First-principles data

At the PBEsol+SOC level, Ru2Mn (space group P-3m1) (cell parameters taken from Fe2Mn) shows a magnetic moment per atom of 0.46 μ_B/atom.
At the PBEsol+D3(BJ) level, LiCu2F6 (space group P321) shows a magnetic moment per atom of 0.16 μ_B/atom.
At the PBEsol+SOC level, Fe3Ni (space group Cmmm) shows a magnetic moment per atom of 2.01 μ_B/atom.
At the DFT-PBEsol level, CeZnPO (space group R-3m) (ε_biax = +0.75% in the (10-10) plane) shows a magnetic moment per atom of 0.25 μ_B/atom.
According to DFT-r2SCAN, Fe3GaN (space group Cmcm) (ε_biax = +1.5% in the (001) plane) has a magnetic moment per atom of 1.39 μ_B/atom.
At the DFT-HSE06 level, BaCa2CuSi2O8 (space group P-3m1) shows a magnetic moment per atom of 0.07 μ_B/atom.
According to DFT-HSE06, FeCoSi (space group Pnma) (+2.4% (010) biaxial strain, out-of-plane dimension fixed) has a magnetic moment per atom of 1.27 μ_B/atom.
At the DFT (LDA) level, Mo3VS8 (space group P-6m2) (at 3 GPa) shows a magnetic moment per atom of 0.00 μ_B/atom.
According to DFT (LDA), TaTiCoIn (space group P4mm) has a magnetic moment per atom of 0.00 μ_B/atom.
Experiment gives MnAlGe (Cu2Sb type, P4/nmm) a saturation moment per atom of 0.567 μB (spontaneous moment). According to DFT (LDA), manganese aluminum germanide (space group Pmmn) (↑↑↓↓ spin order) has a magnetic moment per atom of 0.00 μ_B/atom.
According to revTPSS, Fe3Pt2Co3 (space group P-4m2) has a magnetic moment per atom of 1.81 μ_B/atom.
According to DFT-PBEsol, BaLaFeRuO6 (space group I-4) (remark: doubtful: a missing or small moment may come from starting with too little spin, or none) has a magnetic moment per atom of 0.43 μ_B/atom.
At the DFT-HSE06 level, BaCo3Cu2 (space group P6/mmm) shows a magnetic moment per atom of 0.80 μ_B/atom.
According to DFT-PBEsol, CrRhNi6 (space group P4/mmm) (remark: doubtful) has a magnetic moment per atom of 0.00 μ_B/atom.
At the BEEF-vdW level, LaGd5IrSe2 (space group Amm2) shows a magnetic moment per atom of 4.08 μ_B/atom.
At the DFT-HSE06 level, Ni6AgCu (space group C2/m) shows a magnetic moment per atom of 0.70 μ_B/atom.